Calculated properties

Formula & System & Theory & Remark & Bader charge of C (with the core hole, counting its charge) [e] & Local spin moment of C (with the core hole) [μB] & Adsorbate's gain of Bader electrons with the core hole (which overstates the charge transfer) \\
\hline
silanol-terminated SiO2 (α-cristobalite, (101) face) with 4.9 single ≡Si–OH sites per nm² & C atom (in CH2Zn; bonded to 2 H and Zn) of the adsorbed product of the step O-ZnMe* + H → O-Zn(CH2)* + H2 (earlier: ZnMe2 binds at O-H and loses Me as CH4), surface coverage 0.61 nm⁻² & r²SCAN on r²SCAN+rVV10 geometries & the product may have lower forms; less sure, as electrons probably drifted into a level that the hole pulls down & -0.89 & 0.59 & 0.25 \\